We ran HISS on a neutral Cd-site vacancy (V(Cd)) in monoclinic KCdFCl2 (space group P2_1/m) (30 atoms/cell) and found that its calculated width of the largest electronic gap close to E_F is 4.700 eV and its calculated gap between the highest occupied and lowest unoccupied levels is 4.700 eV.

When Ru substituting for Fe in La2FeAlO6 (space group I4/m) (1 in 4) is calculated with r2SCAN+rVV10 (remark: not the ground state), the calculated width of the largest electronic gap close to E_F is 0.353 eV and the calculated gap between the highest occupied and lowest unoccupied levels is 0.000 eV.